[r2SCAN] WNiB2 (Amm2): compression modulus = 312 GPa
[r2SCAN] Cd3BeSe4 (I-42m): formation energy per atom = -0.78 eV per atom